Simulation summary

When the reaction Ru(chd)(CO)3* → Ru(cyclo[CH2CHCHCHCHCH])(CO)3* + H* on Ru(0001) (chd: 1,3-cyclohexadiene) is calculated with r2SCAN+rVV10//rev-vdW-DF2 (remark: this method puts whole depositions too far uphill), the reaction energy for separately adsorbed reactants and products is -0.39 eV.
We ran rev-vdW-DF2 on the surface step Rh(CH₂CHCHCH₂)* + O* → Rh* + CH₂CHCHCH₂O* on the Rh(211) surface (remark: this method puts whole depositions too far uphill) and found that its reaction energy for separately adsorbed reactants and products is 0.69 eV.
When *SiH₃N(CH₃)₂ → *N(CH₃)₂ + *SiH₃ on the Si-terminated (101̄2) facet of TaSi₂ is calculated with rev-vdW-DF2 (remark: not checked against measurements), the reaction energy for separately adsorbed reactants and products is -0.25 eV.
We ran rev-vdW-DF2//r2SCAN+rVV10 on the reaction RuO4 → RuO4* (between the inhibitors) at a full inhibitor layer of 1,2,4-triazole (bound by triazole → C2H2N3* + ½ H2; 5.4 per nm²) on bare Cu(111) surface (1.48 nm² cell) (remark: not checked against measurements; a structure isn't fully relaxed; the inhibitors move aside, over an unknown barrier) and found that its energy change of reaction from isolated reactants to adsorbed products is -1.20 eV.
We ran optB88-vdW//rev-vdW-DF2 on Al(CH₃)₂Br* → Al(CH₃)Br* + CH₃* on Mo(321) (remark: this method puts whole depositions too far uphill) and found that its reaction energy for separately adsorbed reactants and products is -0.40 eV.
We ran rev-vdW-DF2 on the reaction Al(N(CH3)2)3* + Co(tmeda)Cl2* → Al(N(CH3)2)3Cl* + Co(tmeda)Cl* on Al/Co-terminated CoAl(110) (tmeda: tetramethylethylenediamine) (remark: this method puts whole depositions too far uphill) and found that its reaction energy for separately adsorbed reactants and products is -0.40 eV.
When the reaction O-H* + Hf(NMe2)4 → O-Hf(NMe2)3* + HNMe2 (first ligand exchange) on GaN(0001), with OH on three in four of the top Ga atoms and H2O on the rest (1.05 nm² cell) is calculated with RPBE//r2SCAN+rVV10 (remark: not checked against measurements; other bonds change too; the polar slab has an unscreened field), the reaction energy from separated reactants to separated products is -1.02 eV and the E_rxn with the gaseous product still adsorbed, relative to the separated reactants is 0.53 eV.
We ran RPBE//r2SCAN+rVV10 on the ligand transfer Cl* + CF3COOH → CF3COO* + HCl, which hands CF3COO to a top Cu atom (originally bonded to 3 Cl) on (110) surface of CuCl (1.60 nm² cell) (remark: not checked against measurements; the ligand ends on another atom; the whole slab distorted, so it may not be the real surface) and found that its reaction energy from the separated reactants to the separated products is 0.80 eV.
When the reaction RuCp2* → Ru(cyclo[CCHCHCHCH])(Cp)* + H* on Al-terminated RuAl(100) is calculated with optB88-vdW//rev-vdW-DF2 (remark: this method puts whole depositions too far uphill), the reaction energy for separately adsorbed reactants and products is -1.61 eV.
We ran r2SCAN+rVV10//rev-vdW-DF2 on on Co(0001), the step Co(cyclo-CCHCHCHCH)(a) → Co(a) + cyclo-CCHCHCHCH(a) (remark: this method puts whole depositions too far uphill) and found that its reaction energy for separately adsorbed reactants and products is 0.64 eV.
We ran r2SCAN+rVV10//rev-vdW-DF2 on the dissociation of adsorbed CHC into adsorbed C2 and H on Ir(111) (remark: not checked against measurements) and found that its reaction energy for separately adsorbed reactants and products is 0.64 eV.
We ran r2SCAN+rVV10//rev-vdW-DF2 on the reaction (CH3)3CNH* → CH3C(CH3)NH* + CH3* on N/Ti-terminated TiN(100) (remark: not checked against measurements) and found that its reaction energy for separately adsorbed reactants and products is 0.71 eV.